compound  space group  functional  average distance from La to its 5 nearest neighbors [Å]
SrLaBi  Imm2  DFT (r2SCAN)  3.500